Simulation summary

[r²SCAN] Y3MgZn (No. 63): ω_p = 1.68 eV, square root of the mean-square Fermi velocity = 1.74 ×10⁵ m/s, figure of merit ρ_0λ = 32.8 ×10⁻¹⁶ Ω m², ħω_p,min = 1.58 eV, largest principal plasma frequency = 1.76 eV, best-axis ρλ = 29.2 ×10⁻¹⁶ Ω m²
[r²SCAN] La5AlSi2 (I4/mcm): ω_p = 1.78 eV, square root of the mean-square Fermi velocity = 2.28 ×10⁵ m/s, figure of merit ρ_0λ = 39.0 ×10⁻¹⁶ Ω m², ħω_p,min = 1.76 eV, largest principal plasma frequency = 1.79 eV, best-axis ρλ = 38.3 ×10⁻¹⁶ Ω m²
[r²SCAN] NbIn (No. 11): ω_p = 3.26 eV, square root of the mean-square Fermi velocity = 4.93 ×10⁵ m/s, figure of merit ρ_0λ = 23.8 ×10⁻¹⁶ Ω m², ħω_p,min = 2.49 eV, largest principal plasma frequency = 3.65 eV, best-axis ρλ = 18.1 ×10⁻¹⁶ Ω m²
[r²SCAN] La3Pt4Al4 (No. 71): ω_p = 3.36 eV, square root of the mean-square Fermi velocity = 4.51 ×10⁵ m/s, figure of merit ρ_0λ = 21.1 ×10⁻¹⁶ Ω m², ħω_p,min = 2.82 eV, largest principal plasma frequency = 3.99 eV, best-axis ρλ = 15.6 ×10⁻¹⁶ Ω m²
[r²SCAN] Ti2NbAlC (No. 123): ω_p = 2.13 eV, square root of the mean-square Fermi velocity = 3.16 ×10⁵ m/s, figure of merit ρ_0λ = 36.0 ×10⁻¹⁶ Ω m², ħω_p,min = 2.09 eV, largest principal plasma frequency = 2.21 eV, best-axis ρλ = 31.6 ×10⁻¹⁶ Ω m²
[r²SCAN] YRhP (No. 198): ω_p = 1.10 eV, square root of the mean-square Fermi velocity = 2.15 ×10⁵ m/s, figure of merit ρ_0λ = 102 ×10⁻¹⁶ Ω m²
[r²SCAN] V3CoN (No. 63): ω_p = 1.75 eV, square root of the mean-square Fermi velocity = 1.49 ×10⁵ m/s, figure of merit ρ_0λ = 26.0 ×10⁻¹⁶ Ω m², ħω_p,min = 1.29 eV, largest principal plasma frequency = 2.32 eV, best-axis ρλ = 15.9 ×10⁻¹⁶ Ω m²
[r²SCAN] Sc2TiCo3 (No. 65): ω_p = 4.62 eV, square root of the mean-square Fermi velocity = 5.91 ×10⁵ m/s, figure of merit ρ_0λ = 13.9 ×10⁻¹⁶ Ω m², ħω_p,min = 4.13 eV, largest principal plasma frequency = 4.91 eV, best-axis ρλ = 12.3 ×10⁻¹⁶ Ω m²
[r²SCAN] YScPtGa (No. 38): ω_p = 3.22 eV, square root of the mean-square Fermi velocity = 3.50 ×10⁵ m/s, figure of merit ρ_0λ = 18.2 ×10⁻¹⁶ Ω m², ħω_p,min = 2.11 eV, largest principal plasma frequency = 4.33 eV, best-axis ρλ = 11.6 ×10⁻¹⁶ Ω m²
[r²SCAN] Y3Rh2In4 (No. 174): ω_p = 3.25 eV, square root of the mean-square Fermi velocity = 4.03 ×10⁵ m/s, figure of merit ρ_0λ = 20.3 ×10⁻¹⁶ Ω m², ħω_p,min = 2.47 eV, largest principal plasma frequency = 4.42 eV, best-axis ρλ = 10.3 ×10⁻¹⁶ Ω m²
[r²SCAN] LaPtCuGa2 (No. 129): ω_p = 4.13 eV, square root of the mean-square Fermi velocity = 4.74 ×10⁵ m/s, figure of merit ρ_0λ = 14.5 ×10⁻¹⁶ Ω m², ħω_p,min = 3.65 eV, largest principal plasma frequency = 4.35 eV, best-axis ρλ = 12.7 ×10⁻¹⁶ Ω m²
[r²SCAN] Au2ZnGa (No. 123): ω_p = 7.91 eV, square root of the mean-square Fermi velocity = 12.3 ×10⁵ m/s, figure of merit ρ_0λ = 10.0 ×10⁻¹⁶ Ω m², ħω_p,min = 7.22 eV, largest principal plasma frequency = 8.23 eV, best-axis ρλ = 9.57 ×10⁻¹⁶ Ω m²